When the aqueous cleavage of the In-Sb bond of In(OH)2(H2O)-SbH2 (a cluster model of InSb) by acid hydrolysis with H3O⁺ (3 further explicit waters, etchant at 1 mol/L, hydrolysis) is calculated with r2SCAN-D4/SMD//B3LYP-D4 (remark: this method missed its lab check; the metal has fewer neighbors than in many solids, so may react far more easily than its film; the metal may hold too few waters; ωB97M-V's barriers on metals are below measured ones), the per-bond log10 TST rate (rate in s⁻¹) for 1 M etchant at T = 25 °C is -8.8. When an N atom (bonded to 2 C and Si) of intact adsorbed SiH3(NMe2) on p(2×1)-O/Mo(110) (0.5 ML, threefold hollow) (coverage 0.89 per nm²) is calculated with r2SCAN ΔSCF on r2SCAN+rVV10 geometries (remark: its lab check passed, but had no case like this; at best metastable, as a reacted form is lower), the N 1s binding energy (referenced to the Fermi level, calibrated to one measured line) is 398.64 eV. When a Zn atom (bonded to 3 O; to 4 O without the defect; 1.59 Å from the defect) at an O vacancy with one H 2.9 Å away (charge -1; as H on metal; the missing O was bonded to 4 Zn; the metals nearest to the vacant site are Zn at 1.5 Å, Zn at 1.6 Å, Zn at 1.8 Å, Zn at 2.3 Å and Zn at 3.2 Å) in amorphous indium zinc oxide with an atomic In:Zn ratio of 1:2 is calculated with LAK on r2SCAN geometries (remark: such values missed their lab check; a learned potential made the glass; it may ionize in a larger cell; metals trap two of the electrons, and in HSE06 such forms are almost never as stable as charge +1), the ⁶⁷Zn NQCC (C_Q) is -17.8 MHz. We ran r2SCAN with semicore states on an O atom (bonded to 3 In at 2.03 to 2.09 Å) in amorphous indium zinc oxide with an atomic In:Zn ratio of 5:1 (defect-free, quenched sample 7) (remark: such values missed their lab check; a learned potential made the glass) and found that its nuclear quadrupole coupling constant C_Q of ¹⁷O is 5.21 MHz. When gaseous TeMe(SiH3) (name: methyl(silyl)tellurium) is calculated with G0W0@ωB97X-D3(BJ)//ωB97X-D3(BJ) (remark: not checked against measurements), the binding energy of occupied level 8, counted from the highest, with levels of like energy grouped is 23.1 eV. When Eu-substituted Pbca ZrO2 (antipolar orthorhombic), Eu/(all cations) = 12.5%, compensating O vacancy site fraction = 3.12% (stress-free, one quasi-random Zr28Eu4O62 cell) is calculated with DFT-LDA (remark: not checked against measurements), the shortest axis of the pseudocubic unit cell is 5.066 Å, the intermediate pseudocubic lattice constant is 5.106 Å and the longest pseudocubic lattice parameter is 5.185 Å. We ran detailed balance with unit sticking on RPBE//rev-vdW-DF2 on AlFI2 adsorbed on the Al-terminated NiAl(100) surface (remark: the same calculation in rev-vdW-DF2 missed its lab check on binding energies) and found that its log10 k_des(200 °C) in s⁻¹ is -3.9, its log10 k_des(300 °C) in s⁻¹ is -0.3 and its log10 k_des(400 °C) in s⁻¹ is 2.2. When a Cr_i center in diamond-cubic germanium [Fd-3m] (at the measured lattice, charge +1, spin 5/2, about Td symmetry, nucleus: Ge with 4 Ge at 2.43 to 2.51 Å and 1 Cr at 2.58 Å, 2.58 Å from the atom with the most spin, mean of 4 alike) is calculated with HSE (remark: the isotropic part lacks core polarization), the a_iso(⁷³Ge) is 3.16 MHz and the ⁷³Ge axial hyperfine parameter b (defined by A∥ = a + 2b) is 0.32 MHz.